DFT results

| Crystal | Space group | System | Functional | Remark | Surface energy γ [J m⁻²] |
|---|---|---|---|---|---|
| ScInS2 | P6_3/mmc | (0001)-oriented surface | r2SCAN | may be polar | 0.58 |
| Sc3Ag4Al4 | Immm | (121)-oriented surface | r2SCAN | - | 1.20 |
| Nb3In | Pm-3n | (111) surface | r2SCAN | - | 2.00 |
| CsMo3Cl7 | P-31c | (2-1-11)-oriented surface | r2SCAN+rVV10 | - | 0.24 |
| kesterite copper magnesium tin sulfide | - | (110)-oriented surface | r2SCAN | - | 0.85 |
| Sm3Au3Sb4 | I-43d | (310)-oriented surface | r2SCAN+rVV10 | may be polar | 1.24 |
| Gd3SnO | Pm-3m | (100)-oriented surface | r2SCAN+rVV10 | - | 1.09 |
| Hf4AuC2N | R-3m | (01-15)-oriented surface | r2SCAN | - | 1.88 |
| Fe11Ru5 | P4/mmm | (102)-oriented surface | r2SCAN | - | 2.72 |
| CoCuSb2 | P-3m1 | (01-11)-oriented surface | r2SCAN | - | 0.92 |
| Ag2CdSnSe2S2 | C2 | (100)-oriented surface | r2SCAN | may be polar | 0.82 |
| α-Cs2MoO4 | Pnma | (013) surface | r2SCAN | - | 0.23 |
| Ag8In7TcTe8Se8 | C2 | (021) surface | r2SCAN | - | 0.29 |
| Pd3Tl2S2 | R-3m | (0001) surface | RPBE | - | 0.06 |
| Er2GaAl3 | R-3m | (20-25)-oriented surface | r2SCAN | - | 1.44 |
| Ta3Al | Cmcm | (001)-oriented surface | r2SCAN+rVV10 | - | 2.73 |
| NdNiGe2 | Cmcm | (111)-oriented surface, ISPIN = 1 | r2SCAN | - | 1.23 |
| LiCuIn2Te4 | I-4 | (100)-oriented surface | r2SCAN+rVV10 | - | 0.70 |
| La4SnO8 | C2/m | (110) surface | r2SCAN+U+rVV10 | - | 0.60 |
| Cs2ZrO3 (cesium zirconate) | Cmcm | (100)-oriented surface | r2SCAN+rVV10 | - | 0.46 |
| RuGa3 | P4_2/mnm | (212)-oriented surface | r2SCAN | may be polar | 1.53 |
| Hf15PdC8N8 | P1 | (010)-oriented surface | r2SCAN | - | 1.94 |
| Cu2HgSnTeS3 | Cm | (001)-oriented surface | r2SCAN | - | 0.29 |
| tau-Co20Al3B6 | - | (100)-oriented surface | r2SCAN | - | 2.62 |